HSE06 hybrid DFT gives calcium azide in Fddd a calculated least direct gap of 4.80 eV. HSE06 hybrid DFT gives lead tellurite in R3m a calculated least direct gap of 2.76 eV, a density of 6.18 g/cm³ and an energy above competing phases of 47 meV/atom. As measured, PbTeO3 (monoclinic) has a density of 7.282 g/cm³ (X-ray density).